Simulation summary

SiF₂ on Si(100)-(2×1) bearing an OH–H pair on every dimer in the same-side (non-alternating) arrangement along the row, coverage 0.85 per nm², reacted: SiOHF2 (with OH from the surface, on Si) by HSE06-D3//r²SCAN+rVV10 (remark: not checked against measurements; other products may be lower) => reactive adsorption energy from the gas (negative if exothermic) -2.66 eV
ZrCl₄ adsorbate on the clean (110) face of rutile-structured SnO₂, coverage 0.78 per nm², reacted: split into ZrCl3 (on O and Sn) and Cl (on Sn), 1 Zr-Cl bond opened by rev-vdW-DF2//r²SCAN+rVV10 (remark: not checked against measurements; depends on the slab's thickness; other products may be lower) => reactive adsorption energy from the gas (negative if exothermic) -3.49 eV
hexafluorobutadiene adsorbed on bare β-Ga2O3(010), coverage 0.73 per nm², reacted: split into F (on Ga) and C4F5 (on Ga and O), 1 C-F bond opened by HSE06-D3//r²SCAN+rVV10 (remark: not checked against measurements; the surface is metastable, as it has a lower form; other products may be lower) => reactive adsorption energy from the gas (negative if exothermic) -3.59 eV
SiF4 adsorbed on bare monoclinic ZrO2(-111), coverage 0.75 per nm², reacted: split into SiF3 (on O and Zr) and F (on Zr), 1 Si-F bond opened by rev-vdW-DF2//r²SCAN+rVV10 (remark: not checked against measurements; other products may be lower) => reactive adsorption energy from the gas (negative if exothermic) -1.96 eV
F2 adsorbed on TiN(111), with a full layer of O in the places of the next N, and H on one O in three, coverage 1.08 per nm², reacted: split into 2 × F (on Ti), 1 F-F bond opened by r²SCAN+rVV10 (remark: not checked against measurements; an idealized termination) => reactive adsorption energy from the gas (negative if exothermic) -8.12 eV
trisilylamine adsorbed on Si0.5Ge0.5(100)-(2×1), with one Cl on each dimer atom, coverage 0.82 per nm², reacted: split into Si3NH8Cl (with Cl from the surface, unbound) and H (on Ge), 1 Si-H bond opened by rev-vdW-DF2//r²SCAN+rVV10 (remark: not checked against measurements; one random arrangement of the alloy; other products may be lower) => reactive adsorption energy from the gas (negative if exothermic) -0.75 eV
C₂H₂ on amorphous SiO₂ with 4.1 OH/nm², coverage 0.69 per nm², reacted: 1 of its C on 1 O, 1 of its C on 1 Si, inserted into a surface bond, and in the surface 1 Si-O bond opened by HSE06-D3//r²SCAN+rVV10 (remark: the same calculation in r2SCAN+rVV10 missed its lab check; one small patch, and a learned potential made the glass; the surface is metastable, as it has a lower form; other products may be lower) => reactive adsorption energy from the gas (negative if exothermic) -1.47 eV
SiH₄ on a (2×2)-O overlayer at hcp hollows on Ru(0001), θ_O = 1/4 ML, coverage 0.99 per nm², reacted: split into SiH2 (on Ru) and 2 × H (on Ru), 2 Si-H bonds opened by RPBE (remark: not checked against measurements) => reactive adsorption energy from the gas (negative if exothermic) -1.46 eV